First-principles data

GGA-PBEsol run on Ba2SnTiO6 (Amm2), neutral O vacancy (next to 1 Sn and 1 Ti), 30-atom cell, from the pure elements (remark: doubtful: it includes the strain energy of another functional's geometry) finished: ΔEf = 4.0 eV
GGA-PBEsol run on In2GaAlP4 (Pmm2), neutral P vacancy (next to 2 Ga and 2 In), 32-atom cell, from the pure elements finished: ΔEf = 2.8 eV
DFT-LDA run on Ge₃Si₅Ti₄ (C2), neutral Ti-site vacancy (V_Ti) (site 2 of 3), 36-site supercell, all Δμ = 0 relative to the elemental phases (remark: doubtful: it includes the strain energy of another functional's geometry) finished: ΔEf = 3.9 eV
SevenNet-0 (machine-learned potential) run on rutile-type magnesium fluoride, neutral F-site vacancy (V_F), 24-atom supercell, F-rich conditions finished: ΔEf = 5.1 eV